ZnMg3Si2O8 in Cm | TASK | calculated band gap: 5.76 eV